First-principles data

r2SCAN+rVV10 run on amorphous SiO2 with 4.1 OH per nm², reaction O-H* + AlMe3 → O-AlMe2* + CH4 (AlMe3 = trimethylaluminium), 1.45 nm² cell (remark: one patch of a glass that a learned potential made; the slab has a lower form) finished: H-C distance at the transition state (a bond that the reaction forms) = 1.46 Å, Al-O distance at the transition state (a bond that the reaction forms) = 2.98 Å, O-H distance at the transition state (a bond that the reaction breaks) = 1.19 Å, Al-C distance at the transition state (a bond that the reaction breaks) = 2.09 Å, lower bound on the transition state's imaginary frequency = 798 cm-1, zero-point correction to the transition-state energy (relative to the separated reactants) = -0.04 eV